DFT results

Within r²SCAN, Ti2V2C3 (space group #12) is found to have a magnetic moment of 0.00 μB per atom.

Na2Ir2O7 (space group #74) was studied in r²SCAN, where its bulk modulus equals 119 GPa.